Computed values

Within r²SCAN+rVV10, Bi8OsSb3S16Br4 in C2/m is found to have a shear modulus of 26 GPa and an E of 66 GPa.
Within r²SCAN, ScZnGa2 in P4/mmm is found to have a shear modulus of 66 GPa and an E of 160 GPa.
Within r²SCAN, dicobalt nitride in P4/mmm is found to have a shear modulus of 110 GPa and an E of 280 GPa.
Pd5Pt3 in R-3m was studied in r²SCAN, where its shear modulus equals 62 GPa and its E equals 169 GPa.
RhCu7 in Fm-3m was studied in r²SCAN, where its shear modulus equals 56 GPa and its E equals 153 GPa.
Bi12Ta3MoO28 in P1 was studied in r²SCAN, where its shear modulus equals 53 GPa and its E equals 134 GPa.
Tl2SrTe2 in R-3m was studied in r²SCAN+rVV10, where its shear modulus equals 15 GPa and its E equals 38 GPa.
Within r²SCAN+rVV10, SeO2 in P42/mbc is found to have a shear modulus of 15 GPa and an E of 38 GPa.
Within r²SCAN, doubly ordered perovskite NaYNiWO6 is found to have a shear modulus of 72 GPa and an E of 186 GPa.
MnSi35C36 in P3m1 was studied in r²SCAN, where its shear modulus equals 177 GPa and its E equals 421 GPa.
Within GGA-PBEsol, Th5AsSe4 in Immm is found to have a shear modulus of 32 GPa and an E of 89 GPa.
Within r²SCAN+rVV10, BaCu in R-3m is found to have a shear modulus of 8 GPa and an E of 21 GPa.
Within r²SCAN+U, MoO(PO4) in P4/n is found to have a shear modulus of 47 GPa and an E of 109 GPa.
Within r²SCAN, Pd6Au5Bi in Immm is found to have a shear modulus of 37 GPa and an E of 103 GPa.
Within r²SCAN, HfZrIr in Pnma is found to have a shear modulus of 48 GPa and an E of 129 GPa.
Hg2GeSiP4 in I-4 was studied in r²SCAN, where its shear modulus equals 43 GPa and its E equals 109 GPa.
Ni6ZnSb in P-6m2 was studied in r²SCAN, where its shear modulus equals 76 GPa and its E equals 200 GPa.
Within r²SCAN+rVV10, Na2PtTe2 in Cmc21 is found to have a shear modulus of 10 GPa and an E of 28 GPa.
Within r²SCAN, La6MoO12 in R-3 is found to have a shear modulus of 54 GPa and an E of 141 GPa.
Within r²SCAN, HfOsSi in P-62m is found to have a shear modulus of 128 GPa and an E of 325 GPa.
Zr3Ru4Ga in P4/mmm was studied in GGA-PBEsol, where its shear modulus equals 90 GPa and its E equals 235 GPa.
cubic perovskite BaMoO3 was studied in r²SCAN, where its shear modulus equals 96 GPa and its E equals 245 GPa. Experimentally, BaMoO3 (Pm-3m) has a shear modulus of 94 GPa (cubic perovskite).
Within r²SCAN+U, double perovskite Ba2MnMoO6 in Fm-3m is found to have a shear modulus of 68 GPa and an E of 175 GPa.
Within r²SCAN, ilmenite-type lithium niobate in R-3 is found to have a shear modulus of 41 GPa and an E of 106 GPa. Experiment gives LiNbO3 (R3c) a Young's modulus of 170 GPa. Experiment gives LiNbO3 (trigonal, R3c) a shear modulus of 66.86 GPa (single crystal, 298 K, Hill average of single-crystal constants, adiabatic, ultrasonic pulse).
Within r²SCAN, NbIrZn in P-62m is found to have a shear modulus of 76 GPa and an E of 204 GPa.
Within r²SCAN, Ba2Pt4As2P in I-4m2 is found to have a shear modulus of 32 GPa and an E of 87 GPa.
tin(II) bromide iodide in Pnma was studied in r²SCAN+rVV10, where its shear modulus equals 9 GPa and its E equals 24 GPa.
Within r²SCAN, BaYAgSe3 in Cmcm is found to have a shear modulus of 24 GPa and an E of 62 GPa.
Within r²SCAN, PuScB4 in P6/mmm is found to have a shear modulus of 177 GPa and an E of 392 GPa.
LaAu2Si2 in I4/mmm was studied in r²SCAN, where its shear modulus equals 55 GPa and its E equals 144 GPa.
AgZn3GaS5 in P1 was studied in r²SCAN, where its shear modulus equals 29 GPa and its E equals 78 GPa.
Bi8Te9 in R-3m was studied in r²SCAN+rVV10, where its shear modulus equals 19 GPa and its E equals 47 GPa.